Q: What does GGA-PBEsol give for Sb4As2Se2S [C2/m] (remark: doubtful: the cell and its end members may not have kept one structure)?
A: The mixing enthalpy with respect to C2/m Sb4As2Se3 and C2/m Sb4As2S3 is -0.528 meV/atom.